Calculated properties

When a neutral N interstitial in Ca2VN3 (Cmc21) (36-atom cell) is calculated with r2SCAN meta-GGA, the greatest distance moved by any host atom is 0.298 Å. We ran r2SCAN meta-GGA on tin at the gallium position (site 1 of 2) in Mg3Ga2Si3N8 (P-4) (substituted fraction x = 1/4) and found that its lattice parameter a is 4.544 Å, its lattice constant c is 8.585 Å, its average distance from the dopant site to its 4 nearest neighbors is 2.068 Å and its relative change in volume per atom is 2.704 %. When neutral antisite zirconium on the platinum sublattice (next to 6 Te) in ZrPt2S2Te4 (P3m1) (pure-element reservoirs, 36-atom supercell) is calculated with r2SCAN+rVV10, the E_form is -0.96 eV. When antimony at the silicon position in Mn2AlSi (P4/mmm) (substituted fraction x = 1/8) is calculated with HSE06 hybrid DFT (remark: doubtful: it includes the strain energy of another functional's geometry), the energy of substitution is 1.66 eV.